DFT results

O vacancy in a TaN(001)/amorphous Al2O3/TaN(001) stack, interface #1, 5.2 Å from the electrode's outermost atomic layer, in amorphous Al2O3, CN = 3 (Al), 8.0×10¹³/cm² by HSE06 (remark: one site in one model; unstable Bader basins) => ΔN_Bader of the electrode due to the defect (positive for electrons gained) 0.06
interstitial O in a heterostructure of monoclinic HfO2(010) between TiN(001) electrodes, in m-HfO2, 4.1 Å from the electrode surface plane at interface 1, areal density 9.4×10¹³ cm⁻² by LAK (remark: one site in one model; includes another atom's leaving its site) => ΔN_Bader of the electrode due to the defect (positive for electrons gained) -0.89, QTAIM atomic charge of O -1.26 e
F on O's site in a stack of amorphous HfO2 between W(110) electrodes with 6.2 more O per nm², 1.6 Å from the outermost atomic plane of the electrode at interface 1, coordinated by 1 Hf and 2 W, 8.8×10¹³ cm⁻² by LAK (remark: one site in one model) => ΔN_Bader of the electrode due to the defect (positive for electrons gained) 0.50, QTAIM atomic charge of F -0.81 e
La on Hf's site in a stack of amorphous HfO2 and amorphous SiO2 between TiN(001) electrodes with 1.7 more O per nm², 11.2 Å from the electrode's outer plane at interface 2 (with the amorphous SiO2) and 0.3 Å from the boundary between the oxides, in the amorphous HfO2, at a site bonded to 6 O, 8.6×10¹³ per cm² by HSE06 (remark: one site in one model) => ΔN_Bader of the electrode due to the defect (positive for electrons gained) -0.52, d(La–O), shortest bond of the La atom 2.21 angstrom, QTAIM atomic charge of La 2.27 e
H_O in W(001)/o-Hf0.5Zr0.5O2/W(001), 1.9 Å from the outermost atomic plane of the electrode at interface 1, coordinated by 2 Hf and 1 W, 7.5×10¹³ cm⁻² by PBEsol (remark: one site in one model) => ΔN_Bader of the electrode due to the defect (positive for electrons gained) 0.32, QTAIM atomic charge of H -0.60 e
O_i defect in a TiN(001)/a-ZrO2/TiN(001) capacitor stack with an added O areal density of 5.2 nm⁻², interface #2, 1.7 Å from the electrode's outermost atomic layer, 8.6×10¹³/cm² by HSE06 (remark: one site in one model) => ΔN_Bader of the electrode due to the defect (positive for electrons gained) -1.02, QTAIM atomic charge of O -1.21 e
O_i in the Ru(0001)/a-SiO2/Ru(0001) stack with 1.1 excess O per nm², interface #1, 1.2 Å from the electrode's outermost atomic layer, 10.5×10¹³/cm² by PBEsol (remark: one site in one model) => ΔN_Bader of the electrode due to the defect (positive for electrons gained) -0.85, QTAIM atomic charge of O -0.86 e
chlorine interstitial in an amorphous Al2O3 capacitor stack with Mo(110) electrodes, interface #1, 2.6 Å from the electrode's outermost atomic layer, 8.9×10¹³/cm² by LAK (remark: one site in one model; unstable Bader basins) => ΔN_Bader of the electrode due to the defect (positive for electrons gained) -0.51, QTAIM atomic charge of Cl -0.80 e